Calculated properties

r²SCAN+rVV10 run on C20H13N3S (space group P-1, triclinic) finished: effective mass of holes at an angle of 18° to [110] = 1.1 m0, effective mass of holes at an angle of 6° to [1−10] = 4.2 m0, hole effective mass m_h* at 2° from the (001) normal = 28 m0